Simulation summary

r2SCAN meta-GGA gives Al at a Ni site of the [001] Σ5 (210) symmetric tilt grain boundary in C1 (CaF2-type) NiSi2 (most stable site, one solute atom per 1.30 nm²) a shortest Al-Ni distance from the solute of 2.33 Å, a shortest Al-Si distance from the solute of 2.40 Å, a Bader charge of the Al solute of 2.11 e and a Voronoi volume of the Al solute of 14.5 Å³.